DFT results

| Formula | System | Method | Remark | Result |
|---|---|---|---|---|
| *SiH₂N(C(CH₃)(NCH₃))(CH₃) dissociation to *Me-amd + *SiH₂ on the Si termination of IrSi(011) (unit cell with b < a < c) | Me-amd: N,N'-dimethylacetamidinate | RPBE//rev-vdW-DF2 | not checked against measurements | reaction energy with each species adsorbed separately -0.21 eV |
| gaseous SnMe3(OCH2CF3) | name: trimethyl(2,2,2-trifluoroethoxo)tin | B2GP-PLYP-D3(BJ)//ωB97X-D3(BJ) | not checked against measurements; the ion is at best metastable | vertical detachment energy (VDE) of the anion 1.77 eV |
| InGaZnO₄ in the amorphous phase | O atom (bonded to 1 In and 3 Zn; 3.14 Å from the defect) at interstitial H (charge -1; as H on metal; nearest metals Zn at 1.6 Å, Zn at 1.8 Å, In at 2.7 Å, In at 2.7 Å and Zn at 3.2 Å) | LAK on r²SCAN geometries | such values missed their lab check; a learned potential made the glass; usually not the lowest form at this charge; includes a lasting rearrangement of the glass | nuclear quadrupole coupling constant C_Q of ¹⁷O 3.87 MHz |
| reaction Ru(EtCp)(dmpd)* → Ru(cyclo[C(CHCH3)CHCHCHCH])(dmpd)* + H* on Ru(0001) precovered with 7.5 NH per nm² | 1.59 nm² cell, dmpd: 2,4-dimethylpentadienyl | rev-vdW-DF2 | this method missed its lab check on clean surfaces' barriers | barrier height from the adsorbed reactant to the transition state 0.85 eV |
| the aqueous half-reaction [SeO2(OH)2] + 2 e⁻ ⇌ [SeO3]²⁻ + H2O | - | DLPNO-CCSD(T)/CBS//B3LYP-D4 plus ωB97M-V/SMD solvation with no outer waters and a literature proton hydration energy | the same calculation in ωB97M-V/SMD missed its lab check; the method's mean absolute error on like measurements is 0.29 V | E⁰ vs. standard hydrogen electrode 0.66 V |
| free-standing α-Al₂O₃(0001) slab (corundum, R3̄c) with 8 cation layers | reference cell for hkl: 4.8 × 4.8 × 13.0 Å, adsorbate loading per face: 2 H₂O per 20 Å² | one-shot HSE06 on r²SCAN+rVV10 orbitals and geometries | not checked against measurements; some molecules are loosely bound and turn easily; sensitive to the arrangement of H; the k-mesh can miss a band edge | χ (bulk CBM, two-surface average) 0.05 eV |
| H/Si₀.₅Ge₀.₅(100)-(2×1) (two H per dimer, one on each atom) | Si2H6 adsorbed, cell footprint 1.22 nm² | transition-state theory on HSE06-D3(BJ)//r²SCAN+rVV10 | not checked against measurements; one random arrangement of the alloy | base-10 logarithm of the rate constant for desorption of the intact molecule in s⁻¹ at 150 °C 10.3; base-10 logarithm of the rate constant for desorption of the intact molecule in s⁻¹ at 250 °C 11.3; base-10 logarithm of the rate constant for desorption of the intact molecule in s⁻¹ at 350 °C 12.0; base-10 logarithm of the rate constant for desorption of the intact molecule in s⁻¹ at 450 °C 12.4 |
| short-circuited Ni(111)/Hf₀.₅Zr₀.₅O₂(111)/Ni(111) capacitor with the film in the ferroelectric Pca2_1 phase | 6 cation planes in the ordered alloy film, lattice mismatch taken up by straining the fcc nickel, sharp-interface monodomain model, polarization relative to the cubic fluorite parent | r²SCAN+rVV10 | the same calculation in HSE06 missed its lab check | n-type SBH (polarization away from the interface) 1.56 eV; electron Schottky barrier height with polarization pointing toward the interface 1.66 eV; Φp (P pointing away from the interface) 3.03 eV; hole barrier Φh at the interface with positive bound polarization charge 2.93 eV |